compound  space group  method  remark  enthalpy of mixing ΔH_mix from the P-31m end members Nb2N and V2N [meV/atom]
Nb5VN3  Cm  LDA  doubtful: it includes the strain energy of another functional's geometry  34.98